* (311) fluorite-type PtAl₂ surface [Fm3̄m], 3.6 Å thick film: HSE06 hybrid DFT work function 4.24 eV
* LaH2I [P-3m1]: DFT-LDA volume 19.4 Å³ per atom
* (110) ordered TaW₀.₂Mo₀.₈ surface [P4/mmm], 6.8 Å thick film: r2SCAN+D3(BJ) (remark: doubtful) density of states within about 0.2 eV of the Fermi level 0.898 states/eV per atom
* CuAgZnSiS4 [Pc]: PET-OMat-S+D3(BJ) (machine-learned potential) formation energy -0.58 eV per atom
* ScHf2Zr3N6 [C2/m], (010) surface, 9.6 Å film: r2SCAN+SOC density of states within about 0.2 eV of the Fermi level 0.406 states/eV per atom
* (101̄1) La₂Al₂Se surface [R3̄m], 14.9 Å thick film: N12 (remark: doubtful: it includes the strain energy of another functional's geometry) surface energy 1.27 J/m²
* Sc₃RuCoAl₃Ga [P6̄]: optPBE-vdW formation energy -0.62 eV per atom
* Ti₄NiCu [P4/mmm]: PBEsol+DMFT calculated band gap 0.00 eV
* Hf₄FeNiAs₂ [Pm]: HSE06 hybrid DFT density of states within about 0.4 eV of the Fermi level 0.469 states/eV per atom
* La3ScN2O3 [Cm]: DFT (PBEsol) electron effective mass 1.12 electron masses
* (112̄0) RaPbTeO₆ surface [P312], 8.3 Å thick film: HSE12s calculated smallest direct gap 3.375 eV
* HfIrSb [P-42m]: DFT (PBEsol) bulk modulus 155 GPa
* CaPS₃ [R3̄], isolated sheet, layer count 2: r2SCAN+D4 electron affinity 3.92 eV
* Ca2ZnGa3Al4 [P-4m2]: DFT (PBEsol) density of states within about 0.4 eV of the Fermi level 0.268 states/eV per atom
* AgAu₃Sn [C2/c]: OFR2 (remark: doubtful: it includes the strain energy of another functional's geometry) formation energy -0.04 eV per atom
* (110) Zr surface [Fm3̄m], 7.9 Å thick film: HSE06 hybrid DFT calculated band gap 0.00 eV; vs experiment: bulk Zr (phase not stated): band gap = 0 eV (a metal, no gap)
* scheelite-type BaWO₄, substitutional silver on the tungsten site (AgW), site fraction 1/8: AM05 calculated widest gap near the Fermi level 1.927 eV, calculated gap between filled and empty levels 0.000 eV
* (001) Ti₅MoMn₆ surface [Immm], 6.2 Å thick film: r2SCAN meta-GGA (remark: doubtful) work function 4.51 eV
* SrWF6 [C2]: DFT (PBEsol) reflectance at 589 nm 4.989 %, refractive index at 589 nm 1.575, extinction coefficient at 589 nm 0.003, refractive index at 193 nm 2.357
* K₂UO₄ [I4/mmm]: r2SCAN meta-GGA calculated band gap 2.24 eV
* CaZrV₂O₈ [I4̄m2]: BEEF-vdW volume 13.1 Å³ per atom
* (101̄1) Ni₄Zn surface [R3̄m], 4.3 Å thick film: r2SCAN meta-GGA surface energy 2.10 J/m²
* FeCoPd2P2 [P-4m2], Li substituting for Pd, 1 in 8: PET-MAD-S 1.6 (machine-learned potential) substitution energy -0.31 eV
* (010) Pd₈AgZn₂ surface [Immm], 10.3 Å thick film: HSE06 hybrid DFT (remark: doubtful: it includes the strain energy of another functional's geometry) surface energy 1.40 J/m²